Calculated properties

[HSE12] La6AlSb2 in P-62m, (10-10) surface, 14.7 Å film (remark: doubtful: it includes the strain energy of another functional's geometry): specific surface energy = 0.7 J m⁻²
[r2SCAN+SOC] AgSn3Zr5 in P63/mcm, hexagonal, Sn-site Ga, 16.7% Ga doping: N(E) within ~0.4 eV of EF = 0.672 states/eV per atom